First-principles data

[r²SCAN] GaAs0.509P0.491 (F-43m, no. 216), disordered solid solution: V/N = 21 Å³ per atom
[r2SCAN+rVV10] Bi2S1.875Se1.125 (Pnma, no. 62), disordered solid solution: V/N = 26 Å³ per atom